Compound & Space group & Theory & Mean distance from the N site to its 4 nearest neighbours [Å] \\
\hline
InGaNAs & Cm, #8 & DFT-PBE & 2.132 \\